Tm2Te5O13 [P-1, #2] by r²SCAN+rVV10 -> conduction-band mass along the layers 1.5 m0, m*_DOS (electrons) 1.3 m0, effective conduction band density of states (300 K) 3.6e+19 cm⁻³, gap to the next-higher conduction band 0.19 eV, effective mass of holes 2.3 m0, effective mass of holes within the layers 2.9 m0
HgAtF [P-1] by r²SCAN+rVV10 -> conduction-band mass along the layers 0.19 m0, m*_DOS (electrons) 0.21 m0, effective conduction band density of states (300 K) 2.5e+18 cm⁻³, gap to the next-higher conduction band 2.21 eV, effective mass of holes 1.0 m0, effective mass of holes within the layers 0.70 m0
MgB12H12 [Cc, #9] by r²SCAN+rVV10 -> conduction-band mass along the layers 1.5 m0, m*_DOS (electrons) 3.0 m0, effective conduction band density of states (300 K) 1.3e+20 cm⁻³, gap to the next-higher conduction band 0.00 eV, effective mass of holes 2.4 m0, effective mass of holes within the layers 2.5 m0
FeSb2Se4 [C2/m, #12] by r²SCAN+rVV10 -> conduction-band mass along the layers 1.5 m0, m*_DOS (electrons) 4.1 m0, effective conduction band density of states (300 K) 2.1e+20 cm⁻³, energy of the next same-spin conduction band above the lowest conduction band 0.01 eV, effective mass of holes 3.8 m0, effective mass of holes within the layers 3.8 m0
RbTl2SF [P21/m] by r²SCAN+rVV10 -> conduction-band mass along the layers 0.40 m0, m*_DOS (electrons) 1.0 m0, effective conduction band density of states (300 K) 2.6e+19 cm⁻³, gap to the next-higher conduction band 0.51 eV, effective mass of holes 1.5 m0, effective mass of holes within the layers 1.3 m0
Sb4O5F2 [P2_1/c, #14] by r²SCAN+rVV10 -> conduction-band mass along the layers 2.4 m0, m*_DOS (electrons) 5.9 m0, effective conduction band density of states (300 K) 3.6e+20 cm⁻³, gap to the next-higher conduction band 0.00 eV, effective mass of holes 0.77 m0, effective mass of holes within the layers 1.0 m0
δ-CdI2O6 by r²SCAN+rVV10 -> conduction-band mass along the layers 1.8 m0, m*_DOS (electrons) 1.8 m0, effective conduction band density of states (300 K) 5.8e+19 cm⁻³, gap to the next-higher conduction band 0.03 eV, effective mass of holes 3.1 m0, effective mass of holes within the layers 3.7 m0
LiMnCl4 [P-1] by r²SCAN+U+rVV10 -> conduction-band mass along the layers 2.5 m0, m*_DOS (electrons) 5.2 m0, effective conduction band density of states (300 K) 3e+20 cm⁻³, energy of the next same-spin conduction band above the lowest conduction band 2.44 eV, effective mass of holes 3.6 m0, effective mass of holes within the layers 3.6 m0
UTeBr [Pmmn, #59] by r²SCAN+rVV10 -> conduction-band mass along the layers 1.2 m0, m*_DOS (electrons) 2.7 m0, effective conduction band density of states (300 K) 1.1e+20 cm⁻³, energy of the next same-spin conduction band above the lowest conduction band 0.00 eV, effective mass of holes 5.1 m0, effective mass of holes within the layers 3.4 m0
MnGeS3 [P21/c] by r²SCAN+rVV10 -> conduction-band mass along the layers 2.7 m0, m*_DOS (electrons) 5.9 m0, effective conduction band density of states (300 K) 3.6e+20 cm⁻³, energy of the next same-spin conduction band above the lowest conduction band 0.00 eV, effective mass of holes 2.3 m0, effective mass of holes within the layers 1.5 m0
C4H10BaN8O6 [P-1, #2] by r²SCAN+rVV10 -> conduction-band mass along the layers 32 m0, m*_DOS (electrons) 14 m0, effective conduction band density of states (300 K) 1.3e+21 cm⁻³, gap to the next-higher conduction band 0.02 eV, effective mass of holes 43 m0, effective mass of holes within the layers 33 m0
Er(IO3)3·2H2O [P-1] by r²SCAN+rVV10 -> conduction-band mass along the layers 2.9 m0, m*_DOS (electrons) 4.9 m0, effective conduction band density of states (300 K) 2.8e+20 cm⁻³, gap to the next-higher conduction band 0.22 eV, effective mass of holes 7.4 m0, effective mass of holes within the layers 7.8 m0